RPBE predicts that GeMoSi₃Ta (space group Amm2, orthorhombic) has a N(E) within ~0.2 eV of EF of 0.267 states/eV per atom.
DFT-PBE gives the Zn-Al compound ZnAl (space group Fd3̄m, cubic) (constrained to the LiAl lattice) a N(E) within ~0.2 eV of EF of 0.348 states/eV per atom and a mean Fermi velocity ⟨vF⟩ of 13.40 10⁵ m/s.
LAK predicts that Ba₂SnPbO₆ (barium tin lead oxide) (space group P4/mmm, tetragonal) (remark: doubtful) has a N(E) within ~0.2 eV of EF of 0.014 states/eV per atom.
DFT (LDA) gives the Au-In compound Au₂In (space group P6₃/mmc, hexagonal) a N(E) within ~0.2 eV of EF of 0.258 states/eV per atom.
PBE+D3 predicts that La₃HgN (lanthanum mercury nitride) (space group Pm3̄m, cubic) (P = 1 GPa) has a N(E) within ~0.2 eV of EF of 0.839 states/eV per atom.
AM05 predicts that hcp Li (space group P63/mmc) (+3.6% biaxial strain in the (11-20) plane, other dimensions held) has a N(E) within ~0.2 eV of EF of 0.503 states/eV per atom and a mean Fermi velocity ⟨vF⟩ of 7.908 10⁵ m/s.
WC predicts that the Mo-Ga compound MoGa (space group P2₁3, cubic) (constrained to the MoSi lattice) has a N(E) within ~0.2 eV of EF of 0.652 states/eV per atom.
DFT (r2SCAN) gives LaRh₃B (lanthanum rhodium boride) (space group Pm3̄m, cubic) (P = 4 GPa) a N(E) within ~0.2 eV of EF of 0.672 states/eV per atom, a G_Hill of 71.53 GPa, a VRH-averaged elastic modulus E of 191.2 GPa, a second-order elastic constant C11 of 335.7 GPa, a second-order elastic constant C12 of 125.3 GPa and a second-order elastic constant C44 of 55.00 GPa.
DFT-PBEsol gives Zr₂Si (zirconium silicide) (space group I4/mcm, tetragonal) ((001) in-plane biaxial strain of +3%) a N(E) within ~0.2 eV of EF of 0.474 states/eV per atom, a strain energy Es of 26.66 meV/atom and a mean biaxial stress (tension positive) of 7.406 GPa.
DFT-PBE predicts that the Ag-Cu-Sn compound Ag₅CuSn₂ (space group Pmm2, orthorhombic) (-3% biaxial strain parallel to (100), zero out-of-plane strain) has a N(E) within ~0.2 eV of EF of 0.274 states/eV per atom and a mean biaxial stress (tension positive) of -6.538 GPa.
AM05 predicts that CoSi₂ (cobalt silicide) (space group Fm3̄m, cubic) (constrained to the RuSi₂ lattice) has a N(E) within ~0.2 eV of EF of 0.478 states/eV per atom, a mean Fermi velocity ⟨vF⟩ of 5.993 10⁵ m/s and a maximum spin magnetic moment on a single atom of 0.000 μB.
SCAN predicts that ordered Zr₀.₅Hf₀.₅N (space group Pmmn, orthorhombic) (uniaxial strain ∥ [010]: -2.25%) has a N(E) within ~0.2 eV of EF of 0.242 states/eV per atom.